{"formula": "orthorhombic Hf2MoZn2", "sg": "Cmmm", "xc": "r2SCAN", "real dielectric function ε_1(633 nm)": 3.1, "ε″(633 nm)": 12}
{"formula": "orthorhombic AlCu3", "sg": "Pnma", "xc": "r2SCAN", "imaginary part of the interband dielectric function at 0.5 eV": 108, "imaginary part of the interband dielectric function at 0.75 eV": 40, "imaginary part of the interband dielectric function at 1 eV": 21, "imaginary part of the interband dielectric function at 1.25 eV": 18, "imaginary part of the interband dielectric function at 1.5 eV": 14, "imaginary part of the interband dielectric function at 2 eV": 6.6}
{"formula": "Au5Sb", "sg": "C2/m", "xc": "r2SCAN", "unscreened free-electron (Drude) plasma energy [eV]": 6.61, "lowest unscreened intraband plasma energy over electric-field directions [eV]": 6.30, "quasi-static Q_LSPR (−ε_1/ε_2) at 633 nm": 0.70, "solar absorptivity of the opaque material [%]": 28, "T_lum (film thickness 10 nm) [%]": 22, "spectral width of the hyperbolic regime [eV]": 0.00}
{"formula": "monoclinic FeTe3Ti", "sg": "P21/m", "xc": "r²SCAN+rVV10", "mean atoms-in-molecules (AIM) basin volume for Fe [Å3]": 13.8, "mean atoms-in-molecules (AIM) basin volume for Ti [Å3]": 11.2, "mean atoms-in-molecules (AIM) basin volume for Te [Å3]": 36.8}
{"formula": "orthorhombic CRe2SiTb", "sg": "Cmcm", "xc": "r2SCAN", "number of electrons in occupied 5d states per Tb atom": 2.1, "number of electrons in occupied 5d states per Re atom": 5.9, "rhenium 5d band centre (filled states only, Fermi level at zero) [eV]": -3.54, "number of electrons in occupied 3p states per Si atom": 2.9, "silicon 3p band centre (filled states only, Fermi level at zero) [eV]": -4.41, "number of electrons in occupied 2p states per C atom": 3.2}
{"formula": "monoclinic BCuF5", "sg": "C2/c", "xc": "r2SCAN", "conduction-band effective mass at 17° from the c axis [mₑ]": 11, "effective electron mass in the b direction [mₑ]": 19, "CB effective mass m_e* at 17° from the a* direction [mₑ]": 34}
{"formula": "monoclinic HLuOSe", "sg": "P21/m", "xc": "r2SCAN", "elastic stiffness C46 [GPa]": 17.0}
{"formula": "SrSiTeO6", "sg": "P312", "xc": "r2SCAN", "B/G ratio": 1.92, "longitudinal sound velocity [km/s]": 6.52, "transverse elastic wave velocity v_t [km/s]": 3.61, "average elastic wave velocity v_m [km/s]": 4.02, "Debye temperature [K]": 511, "κ_min [W/(m·K)]": 1.4}
{"formula": "tetragonal Cl2Cs2K2O", "sg": "I4/mmm", "xc": "r²SCAN+rVV10 shifted to the HSE06 gap", "refractive index in the long-wavelength limit": 1.64, "electronic dielectric constant": 2.68, "n at 589 nm": 1.67, "long-wavelength birefringence": 0.116, "589 nm birefringence": 0.152, "direct absorption edge (α = 1 μm⁻¹) [eV]": 2.81}
{"formula": "monoclinic K3LaTe6Y2", "sg": "C2/m", "xc": "r²SCAN+rVV10", "first-neighbor distance r(Y–Te) [Å]": 3.11, "first-neighbor distance r(La–Te) [Å]": 3.21, "first-neighbor distance r(K–Te) [Å]": 3.43}
{"formula": "Sc4TiO4Se4", "sg": "C2/m", "xc": "r2SCAN", "E_form [eV per atom]": -2.7}
{"formula": "trigonal Pt8SrY3", "sg": "P3m1", "xc": "r2SCAN", "number of electrons in occupied 4d states per Y atom": 2.0, "yttrium 4d band centre (filled states only, Fermi level at zero) [eV]": -3.07, "number of electrons in occupied 5d states per Pt atom": 9.0, "platinum 5d band centre (filled states only, Fermi level at zero) [eV]": -3.47}
{"formula": "Ba2LaAu", "sg": "P4mm", "xc": "r2SCAN", "real dielectric function ε_1(633 nm)": -4.8, "ε″(633 nm)": 12}
{"formula": "orthorhombic Ag2BaGeSe4", "sg": "I222", "xc": "r²SCAN+rVV10", "electric field gradient V_zz at Ag [×10²¹ V/m²]": -12.6, "asymmetry parameter η of the Ag EFG tensor": 0.50, "electric field gradient V_zz at Ba [×10²¹ V/m²]": -3.06, "asymmetry parameter η of the Ba EFG tensor": 0.33, "Ba quadrupolar coupling constant C_Q (absolute value) [MHz]": 17.5, "highest Ba NQR frequency [MHz]": 8.88}
{"formula": "trigonal Ga2HfRh3", "sg": "P-3m1", "xc": "r2SCAN", "plasma frequency [eV]": 3.35, "rms Fermi velocity ⟨v_F²⟩^(1/2) [×10⁵ m/s]": 3.05, "ρλ [×10⁻¹⁶ Ω m²]": 15.9, "lowest plasma frequency ω_p [eV]": 2.61, "maximum plasma frequency [eV]": 3.66, "ρλ along the most favorable axis [×10⁻¹⁶ Ω m²]": 13.5}
{"formula": "SrCu2", "sg": "I41/amd", "xc": "r2SCAN", "real dielectric function ε_1(633 nm)": -4.8, "ε″(633 nm)": 15}